Simulation summary

Compound  Case  Functional  Remark  Result
InGaZnO₄ in a low-density amorphous state at 4.75 g/cm³  O atom (bonded to 1 In, 1 Ga and 1 Zn; 3.81 Å from the defect) at interstitial H (charge -1; as a hydroxyl; nearest metals Ga at 2.4 Å, Zn at 2.7 Å, In at 2.7 Å, In at 2.9 Å and Ga at 2.9 Å)  HSE06 on r²SCAN geometries  such values missed their lab check; a learned potential made the glass; it may ionize in a larger cell; metals trap two of the electrons, and in HSE06 such forms are almost never as stable as charge +1  ¹⁷O quadrupole coupling constant (C_Q) 5.38 MHz
non-crystalline In–Ga–Zn oxide with [In]:[Ga]:[Zn] = 2:1:1  O atom (bonded to 2 In, 1 Ga and 1 Zn; 2.91 Å from the defect) at interstitial H (charge -1; as H on metal; nearest metals Zn at 1.7 Å, Zn at 1.8 Å, In at 2.1 Å, In at 3.1 Å and In at 3.3 Å)  r²SCAN  such values missed their lab check; a learned potential made the glass; usually not the lowest form at this charge  ¹⁷O quadrupole coupling constant (C_Q) 2.31 MHz; electric field gradient asymmetry parameter 0.56
non-crystalline In–Ga–Zn oxide with [In]:[Ga]:[Zn] = 5:1:6  O atom (bonded to 1 In, 1 Ga and 1 Zn at 1.84 to 2.05 Å), non-defective cell, melt-quench realization 3  HSE06 on r²SCAN geometries  such values missed their lab check; a learned potential made the glass  ¹⁷O quadrupole coupling constant (C_Q) 4.91 MHz
non-crystalline In–Ga–Zn oxide with [In]:[Ga]:[Zn] = 3:2:1  O atom (bonded to 1 In, 1 Ga and 1 Zn; 3.26 Å from the defect) at interstitial H (charge -1; as H on metal; nearest metals Zn at 1.8 Å, In at 1.9 Å, Ga at 2.9 Å, Zn at 3.1 Å and In at 3.1 Å)  r²SCAN  such values missed their lab check; a learned potential made the glass; usually not the lowest form at this charge  ¹⁷O quadrupole coupling constant (C_Q) 5.39 MHz; electric field gradient asymmetry parameter 0.71